Simulation summary

Ni2GaAs (No. 31) was studied in PBEsol, where its cell parameter a equals 3.436 Å, its lattice constant b equals 5.373 Å, its c lattice constant equals 5.733 Å, its volumetric mass density equals 8.222 g/cc, its mean NN distance equals 2.339 Å and its minimum nearest-neighbour distance equals 2.303 Å.

Se substituting for C (site 3 of 3) in Zr4MoC5 (R-3m) (6.67% Se) was studied in PBE, where its cell parameter a equals 3.326 Å, its c lattice constant equals 40.77 Å, its average distance from the dopant site to its 6 nearest neighbors equals 2.624 Å and its volume change per atom equals 4.590 %.

Within r2SCAN, WMo (No. 40) is found to have a cell parameter a of 5.061 Å, a lattice constant b of 7.127 Å, a c lattice constant of 7.129 Å, a volumetric mass density of 14.45 g/cc, a mean NN distance of 2.596 Å and an average distance d_avg from Mo to the 12 nearest atoms of 2.864 Å.

Within PBE+D3(BJ), As at the Te position (As_Te) in WSTe (No. 164) (-2.25% biaxial strain in the (0001) plane (indexed on the ordered cell), 1 in 8) is found to have a cell parameter a of 3.246 Å, a c lattice constant of 12.87 Å, an average distance from the dopant site to its 3 nearest neighbors of 2.569 Å and a volume change per atom of -1.506 %.

Within PBEsol, Zn at the Si position (Zn_Si) in Heusler MnCo2Si (No. 225) (1-in-8 replacement) is found to have a cell parameter a of 5.562 Å, an average distance from the dopant site to its 8 nearest neighbors of 2.467 Å and a volume change per atom of 0.128 %.

W3Mo2 (No. 69) was studied in PBEsol, where its cell parameter a equals 3.142 Å, its lattice constant b equals 4.444 Å, its c lattice constant equals 22.25 Å, its volumetric mass density equals 15.90 g/cc, its mean NN distance equals 2.716 Å and its minimum nearest-neighbour distance equals 2.709 Å.

Within PBEsol, Ni at the Co position (Ni_Co) in RhCo (No. 187) (biaxial ε_∥ = +2% on (0001), 8.33% Ni) is found to have a cell parameter a of 2.672 Å, a c lattice constant of 4.088 Å, an average distance from the dopant site to its 12 nearest neighbors of 2.620 Å and a volume change per atom of 0.043 %.

Within PBE+D3(BJ), In3GaSe3S (No. 156) is found to have a cell parameter a of 3.928 Å and a c lattice constant of 16.35 Å.